We ran TASK on O-deficient site (V_O) with added S close to the a-SiO₂/a-InGaZnO₄ interface (depth in a-InGaZnO₄ = 6.4 Å, relative to interface 1) (remark: one site in one model; a metastable level in HSE06; the glass itself may hold the carrier; includes a wider rearrangement of the stack; the same calculation in HSE06 missed its lab check) and found that its transition level above valence band of amorphous InGaZnO4 (+2/+1) is 1.95 eV.
We ran r2SCAN on N on O's site near the interface of amorphous Al2O3 on amorphous InGaZnO4 (0.2 Å into the amorphous InGaZnO4 from interface 1) (remark: one site in one model; one charge is only metastable; the glass itself may hold the carrier; includes a wider rearrangement of the stack; its depth differs with its charge; the same calculation in HSE06 missed its lab check) and found that its transition level above valence band of amorphous InGaZnO4 (+5/+4) is 2.16 eV.
When C_O + H near the interface of amorphous HfO₂ on amorphous InGaZnO₄ (depth in a-InGaZnO₄ = 0.9 Å, relative to interface 1) is calculated with HISS (remark: one site in one model; the glass itself may hold the carrier; includes a wider rearrangement of the stack; an unsure charge correction; the same calculation in HSE06 missed its lab check), the transition level above valence band of amorphous InGaZnO4 (+5/+3) is 3.36 eV.